Calculated properties

According to LAK, BaVO3 [Pm-3m] (-3% uniaxial strain along [111]) has a N(E) within ~0.2 eV of E_F of 0.290 states/eV per atom and a spin polarization near E_F of 99.65 %.

At the DFT (LDA) level, Sn2Zn3Se2Te3 [C2/m] shows a N(E) within ~0.2 eV of E_F of 0.163 states/eV per atom.

At the AM05 level, orthorhombic WCrFe [Imma] shows a N(E) within ~0.2 eV of E_F of 1.181 states/eV per atom.

At the DFT (LDA) level, tetragonal NbIr8 [I4/mmm] shows a N(E) within ~0.2 eV of E_F of 0.879 states/eV per atom.